Simulation summary

With ωB97X-D3(BJ), we obtain for gaseous OsOCl2 (name: dichlorooxoosmium) an interatomic distance d(Os-O) of 1.621 angstrom, a centre-to-ligand Os–Cl distance of 2.200 angstrom, a ∠Cl–Os–Cl of 113 degrees and a Cl–Os–O interatomic angle of 123 degrees.
With RPBE//rev-vdW-DF2, we obtain for the decomposition of surface-bound CHCH2OH to surface-bound CCH2OH and hydrogen adatom on Ru(0001) (remark: not checked against measurements) a ΔE of reaction with adsorbates at infinite separation of -0.48 eV.
With scalar-relativistic PBE0, we obtain for an isolated pair of neutral Sc and Au atoms (lowest electronic state found, relative to the separate atoms) (remark: not checked against measurements) a pair potential V(r) at r = 0.3 Å of 9370.0 eV, a pair potential V(r) at r = 0.35 Å of 6282.9 eV, a pair potential V(r) at r = 0.4 Å of 4317.6 eV, a pair potential V(r) at r = 0.45 Å of 3043.4 eV, a pair potential V(r) at r = 0.5 Å of 2204.4 eV and a pair potential V(r) at r = 0.6 Å of 1232.5 eV.
Calculations on perovskite KNbO3 ((001) film at -3% biaxial strain, space group P4mm, pseudocubic axes a ≤ b) with r2SCAN+rVV10 (remark: this method missed its lab check; the cell is polar, so this may be a frozen ferroelectric's response; r2SCAN+rVV10 missed a lab check of how strain shifts anatase's soft mode) yield a soft-mode frequency (E ∥ a) of 136 cm^-1, a soft-mode wavenumber along b of 136 cm^-1, a c-axis soft-mode frequency of 193 cm^-1, a soft-mode dielectric strength normalised to the sum over all polar phonons (E ∥ a) of 0.89, a fractional soft-mode contribution to ε_ion along b of 0.89 and a relative contribution of the soft mode to the lattice dielectric constant along c of 0.18.
Calculations on the gas-phase dissociative electron attachment e⁻ + NiCl → Ni⁻ + Cl with B2GP-PLYP-D3(BJ)//ωB97X-D3(BJ) (remark: not checked against measurements; the double hybrid and the other functionals disagree; spin-contaminated; an electronic state is unsure) yield a 0 K thermochemical threshold energy of 1.83 eV.
With r2SCAN+rVV10 with PBEsol's Born charges and ε∞, we obtain for perovskite CaTiO3 with 6 Ca replaced by La and 6 Ti by Al in a supercell of 8 formula units (one quasi-random cell, stress-free, space group Amm2, pseudocubic axes a ≤ b ≤ c, single domain at 0 K and fixed strain) (remark: this method missed its lab check; r2SCAN+rVV10 overestimates undoped CaTiO3's permittivity) a mean static dielectric constant ε0 of 32.1, a static dielectric constant along a of 36.9, a static permittivity εb of 29.7 and a static dielectric constant along c of 29.7.
Calculations on an O atom (bonded to 1 Ga and 2 Zn; 3.28 Å from the defect) at an O vacancy (charge +2; the missing O was bonded to 1 In and 2 Zn; nearest metals Zn at 2.2 Å, In at 2.6 Å, Zn at 2.9 Å, Zn at 3.2 Å and In at 3.2 Å) in amorphous oxide with a metal composition of In:Ga:Zn = 3:1:2 with r2SCAN (remark: such values missed their lab check; a learned potential made the glass) yield a ¹⁷O NMR quadrupolar coupling parameter C_Q of -4.90 MHz and an EFG asymmetry parameter η of 0.82.
Calculations on the etch step (*Ge)2(*SiH)SiH + H2O2(g) → (*Ge)2SiH(OH) + *SiH(OH) (H2O2 breaking the Si-Si dimer bond; Ge in place of two of the site's Si neighbours) on H-terminated Si(100)-(2×1), one H per dimer atom (surface unit cell of 1.18 nm²) with r2SCAN+rVV10 (remark: this method missed its lab check on barriers; a higher saddle may lie on the way; a lower path may exist; its electronic state is in doubt; other bonds change too; the etchant has already bound at the start; the saddle may be that of another motion) yield an activation barrier from an intermediate of 1.94 eV and an ETS relative to the separated reactants of 0.57 eV.
With r2SCAN+rVV10, we obtain for a restructured surface of fluorine-containing amorphous HfO2 following uptake of 5.0 HF per nm² (surface unit cell of 1.20 nm²) (remark: a rebuilt layer, which a real surface needn't reach; from a provisional projection; one patch of a glass that a learned potential made) a mean ICOHP per H–O bond, added H with 1 O neighbours of -9.10 eV and an average H–O ICOBI of added H atoms coordinated to 1 O of 0.73.
With r2SCAN, we obtain for an O atom (neighbours Ga at 1.87 Å (which has 4 O), Zn at 1.94 Å (4 O), In at 2.07 Å (3 O); 3.43 Å from the defect) at an O vacancy (charge +1; the missing O was bonded to 1 In, 1 Ga and 2 Zn; nearest metals In at 1.6 Å, Zn at 2.3 Å, Zn at 2.5 Å, Ga at 2.7 Å and Zn at 3.5 Å) in amorphous oxide with a metal composition of In:Ga:Zn = 1:1:2 (remark: a learned potential made the glass; this form is never the stable one in HSE06) a spin-up minus spin-down s-electron count in the atomic PAW sphere of 0.003 electrons and a p component of the local spin magnetization in the PAW sphere of 0.061 electrons.
With ωB97X-D3(BJ), we obtain for gaseous Zn(NMe2)2 (name: bis(dimethylamido)zinc) a zero point energy (ZPE) of 4.451 eV.
Calculations on the N–vacancy complex (N_{O}–Vac_{Mg}) in periclase (MgO) (lowest formation energy configuration for each q) with HSE06 (remark: not checked against measurements) yield an E(+/−) - E_VBM of 2.01 eV, a pressure dependence of the (+1/-1) level above EV, d(ET − EV)/dP of -9 meV/GPa and a shift per unit pressure of the (+1/-1) trap depth measured from the conduction band edge, EC − ET of 73 meV/GPa.
Calculations on the reaction B-O + NH3 → B-NH2 + H-O of one molecule with one B-O bond in B/P co-doped amorphous silica (3 B and 2 P per 14 Si, Si28B6P4O75 supercell) (at one 1.36 Å bond picked for a low product, with the attacked B bonded to 3 O, and the leaving O to 1 B and 1 Si at an angle of 149° to the bond, at the transition state) with r2SCAN+rVV10 (remark: the glass is a bond-switching model) yield a magnitude of the imaginary frequency with all other glass atoms fixed of 757 cm^-1, a distance between the attacked B and the leaving O of 2.14 angstrom, a B–N distance (attacked atom to the molecule's N) of 1.53 angstrom, a d(N_molecule–H_transferred) of 1.17 angstrom and a distance between the leaving O and the transferred H of 1.36 angstrom.
With LDA, we obtain for CaTiO3 in its perovskite form (film orientation: (001), biaxial strain: -1%, SG: P21/m, axes: pseudocubic, a ≤ b) (remark: not checked against measurements) an a of 3.729 angstrom, a lattice constant b of 3.729 angstrom, a lattice parameter c of 3.798 angstrom, a V_cell/Z of 52.81 Å³, a mean interoctahedral B–X–B bond angle of 152.6 degrees and a maximum lattice angle deviation from 90° of 1.2 degrees.
Calculations on an Al vacancy defect in CuAl2 (I4/mcm, tetragonal) with LAK + defect scattering theory (remark: not checked against measurements) yield a Δρ0,avg/c in the dilute limit of 7.00 μΩ cm per at.%.
Calculations on an isolated pair of neutral Ga and Lu atoms (lowest electronic state found, relative to the separate atoms) with scalar-relativistic LDA (remark: not checked against measurements) yield a pair potential V(r) at r = 2.4 Å of -1.957 eV.